Crystal, System, Theory, Remark, Result
amorphous Al2O3 surface with an OH density of 7.2 nm⁻², "reaction BuCCH → C6H9* + H* (by C-H scission; BuCCH = 1-hexyne), 1.11 nm² surface unit cell", optB88-vdW//r²SCAN+rVV10, not checked against measurements; one patch of a glass that a learned potential made; the slab has a lower form, "ΔE, separated reactants → adsorbed products -0.32 eV"
(111) surface of silicon with one H atop every top-layer Si atom, "etch step (*Si)3SiCl + Cl2(g) → (*Si)2SiCl2 + *SiCl (Cl2 breaking the Si-Si back bond), surface unit cell of 1.15 nm²", HSE06-D3(BJ)//r²SCAN+rVV10, "not checked against measurements; a ligand bridges two atoms, which the equation doesn't show; other bonds change too", product energy with respect to the separated reactants -0.21 eV
CH3C(CH)C(CH2)CH2_ads → CH3C(C)C(CH2)CH2_ads + H_ads on aluminum-terminated RuAl(100), -, RPBE//rev-vdW-DF2, not checked against measurements, reaction energy at infinite separation of the adsorbed species 1.22 eV
amorphous HfO2 surface with an OH density of 6.7 nm⁻², "reaction [C2H5O]* + Hf(OtBu)4 → OtBu* + [C2H5O]Hf(OtBu)3 (Hf(OtBu)4 = tetrakis(tert-butoxo)hafnium) at a full inhibitor layer of ethanol (bound by EtOH + OH* → C2H5O* + H2O; 5.9 per nm²), 1.19 nm² surface unit cell", r²SCAN+rVV10, not checked against measurements; one patch of a glass that a learned potential made; the separated products may be too high, energy of the separated products relative to the separated reactants 0.60 eV
CCCCC* → CCCC* + C* on Al/Rh-terminated RhAl(110), -, rev-vdW-DF2, not checked against measurements, reaction energy at infinite separation of the adsorbed species 0.92 eV
surface reaction CH3CH2CH2CH2_ads → CH3CH2CH2CH_ads + H_ads on single-crystal Ru(10-11), -, RPBE//rev-vdW-DF2, not checked against measurements, reaction energy at infinite separation of the adsorbed species -0.53 eV
cyclo[CH2CH2CHCHCH]* dissociation to CpH* and H* over N/Ti-terminated TiN(100), -, optB88-vdW//rev-vdW-DF2, not checked against measurements, reaction energy at infinite separation of the adsorbed species 0.87 eV
reaction CCO* → CO* + C* on Ir(111) precovered with 3.9 CO per nm², 1.03 nm² surface supercell, r²SCAN+rVV10//rev-vdW-DF2, not checked against measurements, reaction energy at infinite separation of the adsorbed species -0.73 eV
amorphous SiO2 surface with an OH density of 4.1 nm⁻², "reaction OH* + BuNH2 → C4H10N* + H2O (BuNH2 = butylamine), 1.45 nm² surface unit cell", ωB97M-V//r²SCAN+rVV10, not checked against measurements; one patch of a glass that a learned potential made; the slab has a lower form, "energy of the separated products relative to the separated reactants 0.23 eV; reaction energy including product desorption, relative to the separated reactants, with the surface annealed 0.10 eV"
surface reaction CH3C(O)2CHC(CH)O_ads → CH3C(O)2CHC(C)O_ads + H_ads on single-crystal Mo(110), -, rev-vdW-DF2, not checked against measurements, reaction energy at infinite separation of the adsorbed species -0.32 eV
bare Cu(111), "reaction HfCp(NMe2)3 → Hf(C5H5)(NMe2)2* + NMe2* (HfCp(NMe2)3 = (cyclopentadienyl)tris(dimethylamido)hafnium) at a full inhibitor layer of CF3COOH (bound by CF3COOH → C2O2F3* + ½ H2; 6.1 per nm²), less one molecule per cell,, 1.48 nm² cell", optB88-vdW//r²SCAN+rVV10, "not checked against measurements; a surface atom is drawn up, over an unknown barrier; the inhibitors move aside, over an unknown barrier", "ΔE, separated reactants → adsorbed products -0.69 eV"
W(110) (clean surface), "reaction MoO2(acac)2 → C10H13MoO6* + H* (by C-H scission; MoO2(acac)2 = bis(acetylacetonato)dioxomolybdenum), 1.48 nm² surface unit cell", optB88-vdW//r²SCAN+rVV10, not checked against measurements; other bonds change too, "ΔE, separated reactants → adsorbed products -6.18 eV"
surface reaction BHCl2_ads → BCl2_ads + H_ads on single-crystal Ni(111), -, optB88-vdW//rev-vdW-DF2, not checked against measurements, reaction energy at infinite separation of the adsorbed species -0.13 eV
reaction Ni(EtCp)* → Ni* + (EtCp)* on Ni-terminated δ-Ni2Si(100) (axes b < a < c), -, rev-vdW-DF2, this method puts whole depositions too far uphill, reaction energy at infinite separation of the adsorbed species 0.35 eV
β-Si3N4(0001) surface terminated with 6.0 OH nm⁻² and 6.0 NH nm⁻², "reaction C3H9OSi* + H* → C3H10OSi at a full inhibitor layer of (dimethylamino)trimethylsilane (bound by SiMe3(NMe2) + H* → SiC3H9* + C2H7N; 2.0 per nm²), 1.50 nm² surface unit cell", ωB97M-V//r²SCAN+rVV10, r2SCAN+rVV10 missed its lab check on layers' densities and losses; the product isn't quite the equation's; the slab has a lower form, ΔE_rxn to the separated products 4.44 eV
the reaction CNH2* → NH2* + C* on Mo/N-terminated β-Mo2N(001), -, RPBE//rev-vdW-DF2, not checked against measurements, reaction energy at infinite separation of the adsorbed species -0.81 eV
2×1 reconstruction of the clean Si(001) surface, "reaction GeH2(g) → GeH2* (addition to dangling bonds; the Ge atom bridges the two sites) at neighbouring atoms of two dimers in one row (bare Ge and bare Ge), surface cell area 2.36 nm²", r²SCAN+rVV10, "not checked against measurements; a state with two lone dangling bonds may have a lower, spin-polarized form", E_rxn (product vs. separated reactants) -2.72 eV
amorphous TiO2 surface with an OH density of 4.1 nm⁻², "reaction O-H* + MoCl5 → O-MoCl4* + HCl at a full inhibitor layer of 3-hexyne (bound by hexyne + H* → C6H11*; 2.7 per nm²), less one molecule per cell,, 1.46 nm² surface unit cell", HSE06-D3(BJ)//r²SCAN+rVV10, not checked against measurements; one patch of a glass that a learned potential made; the separated products may be too high, energy of the separated products relative to the separated reactants -0.78 eV
the reaction SiF2* → SiF* + F* on Si/Ti-terminated Ti5Si3(0001), -, rev-vdW-DF2, not checked against measurements; the program warned about an electronic state, reaction energy at infinite separation of the adsorbed species -0.64 eV
cleavage of CHOH* into CH* and OH* on PtSi(011) terminated by Si (axis convention b < a < c), -, rev-vdW-DF2, not checked against measurements; the surface itself rearranges, reaction energy at infinite separation of the adsorbed species -0.97 eV
reaction SiH3Cl* → SiH3* + Cl* on Si-terminated C54-TiSi2(111) precovered with 10.3 Cl per nm², 1.36 nm² surface supercell, r²SCAN+rVV10//rev-vdW-DF2, not checked against measurements; the surface itself rearranges; the layer rearranges into a lower form than its reference; the layer has a lower arrangement that the search missed; may include a further rebuilding of the surface, reaction energy at infinite separation of the adsorbed species 0.68 eV
splitting of surface-bound SiHN(C(CH3)(NCH3))(CH3) into surface-bound SiN(C(CH3)(NCH3))(CH3) and one hydrogen adatom on the (0001) face of cobalt, -, r²SCAN+rVV10//rev-vdW-DF2, not checked against measurements, reaction energy at infinite separation of the adsorbed species -0.38 eV
"NH2/OH/NH-terminated amorphous Si2N2O (1.7, 3.4 and 3.4 groups/nm², respectively)", "reaction N-H* + Si2H6 → N-SiH2(SiH3)* + H2, 1.18 nm² surface unit cell", HSE06-D3(BJ)//r²SCAN+rVV10, not checked against measurements; its edge-sharing tetrahedra may be unusually reactive; one patch of a glass that a learned potential made; the slab has a lower form, "ΔE, separated reactants → adsorbed products -0.47 eV; energy of the separated products relative to the separated reactants -0.47 eV"
H2_ads → 2 H_ads on Rh(111) (CO precoverage = 9.9 nm⁻²), 1.01 nm² surface supercell, r²SCAN+rVV10//rev-vdW-DF2, not checked against measurements; the slab's lower magnetic state isn't used, reaction energy at infinite separation of the adsorbed species -0.55 eV
amorphous MoO3 with 4.1 OH/nm² (model of the native oxide on Mo), "reaction O-H* + RuO4 → O-RuO3(OH)*, 1.46 nm² surface unit cell", rev-vdW-DF2//r²SCAN+rVV10, not checked against measurements; one patch of a glass that a learned potential made, "ΔE, separated reactants → adsorbed products 0.49 eV"
reaction Ni(EtCp)2* + H* → Ni(EtCp)* + EtCpH* on Ni/Si-terminated NiSi(111), EtCpH: 1-ethylcyclopentadiene, RPBE//rev-vdW-DF2, this method puts whole depositions too far uphill, reaction energy at infinite separation of the adsorbed species -1.59 eV
HCN* → CH* + N* on the Al-terminated θ-CuAl2(001) surface, -, optB88-vdW//rev-vdW-DF2, not checked against measurements; the surface itself rearranges, reaction energy at infinite separation of the adsorbed species -1.47 eV
Al(CH3)2Cl(ads) + TiBr4(ads) → Al(CH3)2BrCl(ads) + TiBr3(ads) on Al-terminated γ-TiAl(110), -, RPBE//rev-vdW-DF2, this method puts whole depositions too far uphill; may include the slab's own magnetism, reaction energy at infinite separation of the adsorbed species -0.01 eV
the reaction CoH(PF2)(PF3)2* → Co(PF2)(PF3)2* + H* on Al/Co-terminated CoAl(110), -, r²SCAN+rVV10//rev-vdW-DF2, this method puts whole depositions too far uphill; the program warned about an electronic state; the slab's lower magnetic state isn't used, reaction energy at infinite separation of the adsorbed species -0.17 eV
the reaction Sc(cyclo[CCHCHCHCH])* → Sc* + cyclo[CCHCHCHCH]* on Al/Sc-terminated Al3Sc(111) precovered with 13.8 Al per nm², 1.16 nm² cell, rev-vdW-DF2, this method puts whole depositions too far uphill; the surface itself rearranges, reaction energy at infinite separation of the adsorbed species 2.00 eV
"hydroxylated monoclinic ZrO2(-111), with 4.5 bridging OH per nm²", "reaction Ru(EtCp)2 → Ru(EtCp)* + EtCp* (Ru(EtCp)2 = bis(ethylcyclopentadienyl)ruthenium), 1.33 nm² cell", ωB97M-V//r²SCAN+rVV10, not checked against measurements, "ΔE, separated reactants → adsorbed products 0.89 eV"
unpassivated GaN(10-10) surface, "reaction Hf(NMe2)4 → Hf(NMe2)3* + NMe2* (dissociative adsorption), surface cell area 0.99 nm²", rev-vdW-DF2//r²SCAN+rVV10, not checked against measurements; other bonds change too, E_rxn (product vs. separated reactants) -3.75 eV